Simulation summary

[r2SCAN+rVV10] CaBi2XeO4 (P4/mmm, No. 123): V/N = 21 Å3/atom
[DFT (r2SCAN)] Hf2Zr3Sn3 (P63/mcm, No. 193): ΔEf = -0.6 eV atom⁻¹